Computed values

We ran one-shot HSE06 on r²SCAN+rVV10 orbitals and geometries on an antipolar o-ZrO2 (201) film (Pbca, freestanding, 8 cation layers thick) (clean slab, indexed to a 10.1 × 5.3 × 5.1 Å bulk cell) (remark: this method missed its lab check; the k-mesh can miss a band edge) and found that its ionisation energy from the bulk band edge (mean of both faces) is 7.17 eV. When a Ti atom (bonded to 3 N at 2.06 to 2.13 Å, 1 C at 2.08 Å and 2 O at 2.14 to 2.23 Å; bonded to the added C; in the electrode's outer plane that the polarization points towards) at C on O's site (1.4 Å outside the electrode's outer plane that the polarization points towards) in a stack of orthorhombic Hf0.5Zr0.5O2 between TiN(111) electrodes with 5.6 more O per nm² is calculated with r2SCAN (remark: one small model of the interface; the oxide has a head-to-head domain wall), the ground-state atoms-in-molecules (AIM) charge on Ti is 1.77 e. When an In atom (bonded to 5 O; 2.33 Å from the defect) at an O vacancy holding one H (charge -1; as H on metal; the missing O was bonded to 3 In; nearest metals In at 1.4 Å, In at 1.9 Å, In at 2.3 Å, In at 3.1 Å and In at 3.8 Å) in amorphous In2O3 is calculated with LAK on r²SCAN geometries (remark: such values missed their lab check, which had only other elements; a learned potential made the glass; metals trap two of the electrons, and in HSE06 such forms are almost never as stable as charge +1), the ¹¹⁵In NMR quadrupolar coupling parameter C_Q is -227 MHz. When interstitial Ca in diamond cubic Si (Fd-3m) (charge +1, spin 1/2, about C3v symmetry, nucleus: Si with 4 Si at 2.34 to 2.50 Å and 1 Ca at 2.83 Å, 2.83 Å from the atom with the most spin, mean of 3 alike) is calculated with PBEsol on HSE06 geometries (remark: probably depends on the cell's size; the isotropic part lacks core polarization), the A_iso(²⁹Si) is -0.71 MHz and the A_dip(²⁹Si) (A∥ = A_iso + 2A_dip) is -3.33 MHz. When the reaction Cu(hfac)(vtms)* + O* → Cu(CF3C(O)CC(CF3)O)(vtms)* + OH* on Cu(111) (hfac: hexafluoroacetylacetonate, vtms: vinyltrimethylsilane, SiC5H12) is calculated with optB88-vdW//rev-vdW-DF2 (remark: the same calculation in rev-vdW-DF2 missed its lab check), the transition-state energy relative to the separately adsorbed reactants is 1.46 eV. We ran r²SCAN with HSE06 band edges on P on Be's site in wurtzite BeO (P63mc) (remark: the host's gap may be too narrow) and found that its (+1/0) charge transition level above the VBM is 5.72 eV, its (+1/0) charge transition level below the CBM is 3.84 eV, its (0/-1) charge transition level above the VBM is 6.00 eV, its (0/-1) charge transition level below the CBM is 3.57 eV, its (-1/-2) charge transition level above the VBM is 6.88 eV and its (-1/-2) charge transition level below the CBM is 2.68 eV. When an O atom (bonded to 1 Ga and 3 Zn; 3.21 Å from the defect) at interstitial H (charge -1; as a hydroxyl; nearest metals Zn at 2.3 Å, Zn at 2.4 Å, Ga at 2.5 Å, Zn at 2.5 Å and Zn at 2.6 Å) in amorphous gallium-zinc oxide (1:5 Ga:Zn) is calculated with r2SCAN (remark: not checked against measurements; a learned potential made the glass; it may ionize in a larger cell; metals trap two of the electrons, and in HSE06 such forms are almost never as stable as charge +1; includes a lasting rearrangement of the glass; without the cell's charged background, about 0.2 eV higher per unit of positive charge; with the core hole its sign may differ), the O 1s binding energy shift in the initial-state approximation, relative to the O mean in the pristine film is 0.24 eV and the O 1s binding energy shift in the initial-state approximation, relative to the same atom without the defect is -0.10 eV. When an O atom (bonded to C; one of 4 alike) of gaseous tetracarbonylnickel (Ni(CO)4) (free gas-phase molecule) is calculated with r²SCAN+rVV10, the O-C bond distance is 1.14 Å. When the reaction AlCl3(g) → AlCl2* + Cl* (dissociative adsorption; AlCl2 goes to the N rest atom and Cl to the Ga adatom) at an adatom and the nearest rest atom (bare Ga and bare N) on clean Ga-adatom GaN(000-1)-(2×2) surface (lateral cell area of 1.05 nm²) is calculated with ωB97M-V//r²SCAN+rVV10 (remark: not checked against measurements), the pre-reaction adsorption energy, negative when bound is -4.90 eV and the reaction energy relative to the separated reactants is -5.50 eV. When Ag2Al7Ca3 (R-3m) (r2SCAN-relaxed structure) is calculated with r²SCAN + SOC, the mean Fermi velocity vF is 7.29 ×10⁵ m/s. When the reaction Mo(acac)3(g) + 3/4 NH3(g) → Mo(s) + 3 CH3CHO(g) + 21/8 C2H4(g) + 3/4 HCN(g) + 3 CO(g) (acac: acetylacetonate) is calculated with ωB97M-V with measured sublimation enthalpies (remark: this method missed its lab check), the reaction enthalpy at 298 K is 6.70 eV. When the gas-phase reaction Ir(acac)(C4H6) → Ir(acac) + butadiene (C4H6: butadiene, acac: acetylacetonato) is calculated with a collision-limit estimate on ωB97M-V//PBE0-D3(BJ) (remark: not checked against measurements), the upper-limit estimate of log10(k∞ / s⁻¹) at T = 200 °C is -24.1, the upper-limit estimate of log10(k∞ / s⁻¹) at T = 300 °C is -16.4 and the upper-limit estimate of log10(k∞ / s⁻¹) at T = 400 °C is -11.0. When the reaction Si-O + H2 → Si-H + H-O of one molecule with one Si-O bond in a-SiO2 (one bond selected for low ETS, r = 1.65 Å, CN(attacked Si) = 4 O, CN(leaving O) = 2 Si, θ(Si–O–Si) = 157°) is calculated with r²SCAN on r²SCAN+rVV10 geometries (remark: the same calculation in r2SCAN+rVV10 missed its lab check on reaction energies; a learned potential made the glass), the energy change on reaction, starting from the free gas and the gas-free glass (negative when favoured) is 0.35 eV. When a Ga atom (bonded to 4 O at 1.80 to 1.89 Å) (the highest in coupling of 4 such) in amorphous In-Ga-Zn-O (In:Ga:Zn = 1:3:2) (quenched structure 4, no defects) is calculated with HSE06 on r²SCAN geometries (remark: such values missed their lab check; a learned potential made the glass), the gallium-71 quadrupolar coupling C_Q is -12.8 MHz. When WCl5 adsorbed on the hydroxylated (0001) surface of α-Al2O3, with 15.3 bridging OH groups per nm² (coverage 0.73 × 10¹⁴ cm⁻², molecular state) is calculated with RPBE-D3//r²SCAN+rVV10 (remark: not checked against measurements; at best metastable, as a reacted form is lower in r2SCAN+rVV10; a bond of the surface opens), the E_ads (negative for stable adsorption) is -1.22 eV. We ran HSE06//r²SCAN+rVV10 on the reaction O(surface) + F2(g) → 2 F(surface) + 1/2 O2(g) on initially bare wurtzite ZnO(10-10) with 6.0 O/nm² each replaced by 2 F (A = 1.34 nm² per surface cell) (remark: not checked against measurements) and found that its cumulative average reaction energy up to this coverage, starting from zero is -4.89 eV.